{"compound": "Zr3Au/CdZnTe2(001) Schottky junction", "method": "DFT (r2SCAN)", "interface energy [J/m²]": 0.02}
{"compound": "Ru/GaP(110) Schottky junction", "method": "DFT (r2SCAN)", "interface energy [J/m²]": 1.06}
{"compound": "Pt3Sn on Si(001)", "method": "DFT (r2SCAN)", "interface energy [J/m²]": -1.17}
{"compound": "Zr2Ni/c-BN(001) Schottky junction", "method": "DFT (r2SCAN)", "interface energy [J/m²]": 2.74}
{"compound": "GdB6 on β-Ga2O3(-201)", "method": "DFT (r2SCAN)", "interface energy [J/m²]": -2.25}
{"compound": "TiGe2/GaN(10-10) Schottky junction", "method": "DFT (r2SCAN)", "interface energy [J/m²]": -0.14}
{"compound": "ScB2/CdZnTe2(001) Schottky junction", "method": "DFT (r2SCAN)", "interface energy [J/m²]": 1.05}
{"compound": "ScPd2Ga/6H-SiC(0001) Schottky junction", "method": "DFT (r2SCAN)", "interface energy [J/m²]": 1.49}